Simulation summary

InGa2As3 [C2221], (110) facet, 16.5 Å thin film by r2SCAN -> electron affinity 3.71 eV
InAl4P2As3 [Cm], (010) surface, 8.0 Å film by HSE06 -> electron affinity 3.99 eV
Rb2KOCl [Cmcm], (100) surface, 8.2 Å film by AM05 (remark: doubtful: the pseudopotential, basis or grid may have caused an error) -> electron affinity 0.41 eV
Ca2HgI4 [R-3m], 2D sheet, 1L nanosheet by HISS+SOC -> electron affinity 2.38 eV
BaCaBiBr [R-3m], (10-11) facet, 9.0 Å thin film by optB88-vdW -> electron affinity 2.46 eV
NbOBr2 [C2], sheet, 1 layer by r²SCAN+D3(BJ) -> electron affinity 4.82 eV
ZrTaN3 [Pnma], (001) facet, 12.0 Å thin film by r²SCAN+rVV10+SOC -> electron affinity 4.62 eV
Rb2CdO2 [Pbcn], (001) surface, 9.4 Å film by HSE06 -> electron affinity 1.51 eV